When Al3Te4 (C2/m) is calculated with PET-OMat-S (machine-learned potential) (remark: without LO-TO splitting), the highest-frequency Γ mode without LO–TO splitting is 313 cm⁻¹.
When ZnMoF6 (No. 148) is calculated with r2SCAN meta-GGA, the max. atomic spin moment m_s is 1.714 μ_B and the median optical excitation energy is 9.846 eV.